{"compound": "Ba2Ag(BO3)2", "space_group": "C2/m", "method": "HSE06 hybrid DFT", "calculated min. direct gap [eV]": 2.05}
{"compound": "C5H2F4N2", "space_group": "P21/c", "method": "HSE06 hybrid DFT", "calculated min. direct gap [eV]": 4.92, "calculated fundamental gap including spin–orbit effects [eV]": 4.92}
{"compound": "KEuP3O9", "space_group": "P-6c2", "method": "HSE06 hybrid DFT", "calculated min. direct gap [eV]": 2.62}
{"compound": "KNbBr6", "space_group": "C2/c", "method": "r²SCAN+rVV10", "calculated min. direct gap [eV]": 1.68}